{"compound": "Sc2HfAlN", "space_group": "P4/mmm", "system": "using the Sc2TiAlN cell parameters", "method": "r2SCAN", "resistivity times mean free path, ρλ (along c) [10⁻¹⁶ Ω m²]": 14.61}
{"compound": "YNi4Si", "space_group": "Cmmm", "method": "HISS", "volume [Å³ per atom]": 13.2}
{"compound": "MgZn5CdTe7", "space_group": "Cm", "method": "evGW0@r2SCAN", "calculated band gap [eV]": 2.43}
{"compound": "BeZn3Se4", "space_group": "P-43m", "method": "HSE06", "calculated band gap [eV]": 3.00}
{"compound": "Ga2AlAs3", "space_group": "I-4m2", "method": "vdW-DF3-opt1", "calculated band gap [eV]": 0.71}
{"compound": "MgCN2", "space_group": "R-3m", "system": "(11-20) plane strained biaxially by +1%", "method": "HSE06", "calculated smallest direct gap [eV]": 5.886, "energy relative to the unstrained cell [meV/atom]": 1.815, "mean in-plane stress, positive in tension [GPa]": 2.889}
{"compound": "alpha-RbN3", "method": "RPA@r2SCAN", "energy of formation [eV per atom]": -0.02, "observed": "formation enthalpy -0.000751 eV/atom"}
{"compound": "Mg2ZnCu3", "space_group": "R-3m", "method": "PBEsol", "remark": "without LO-TO splitting", "top optical phonon [cm⁻¹]": 308}
{"compound": "InHOSe", "space_group": "P21/m", "method": "r2SCAN", "lattice constant a [Å]": 6.059, "lattice constant b [Å]": 3.798, "lattice constant c [Å]": 6.385, "density [g/cm³]": 5.093, "mean distance to the nearest neighbour [Å]": 1.645, "β of the conventional cell [°]": 110.7}
{"compound": "YNiGe2", "space_group": "R-3m", "method": "r2SCAN", "resistivity from phonons at 300 K (in the basal plane) [μΩ cm]": 15.34, "resistivity from phonons at 300 K (along c) [μΩ cm]": 16.87, "electron-phonon coupling constant λ": 0.258, "electrons' mean free path at 300 K [nm]": 12.02}
{"compound": "Ba2Mg3Ge", "space_group": "R-3m", "method": "LDA", "lowest optical phonon at the zone centre (negative if imaginary) [cm⁻¹]": 89.85}
{"compound": "In2Au3Sb5", "space_group": "R3m", "method": "PET-OMAD-S (machine-learned potential)", "elastic constant C44 [GPa]": 2.51, "Poisson's ratio (Hill average)": 0.450, "longitudinal speed of sound in a polycrystal [km/s]": 2.822, "transverse speed of sound in a polycrystal [km/s]": 0.851, "elastic Debye temperature [K]": 92.23}
{"compound": "InGa5P3Sb3", "space_group": "P3m1", "method": "MS1", "calculated band gap [eV]": 0.00}
{"compound": "zinc-blende ZnS", "system": "(111) plane strained biaxially by -1%", "method": "PBEsol", "energy relative to the unstrained cell [meV/atom]": 2.175, "mean in-plane stress, positive in tension [GPa]": -1.660}
{"compound": "BaAlGaPo4", "space_group": "I222", "method": "PET-MAD-S 1.6+D3(BJ) (machine-learned potential)", "remark": "without LO-TO splitting", "top optical phonon [cm⁻¹]": 305}
{"compound": "Zr4CN3", "space_group": "Amm2", "method": "SevenNet-l3i5 (machine-learned potential)", "energy of formation [eV per atom]": -1.07}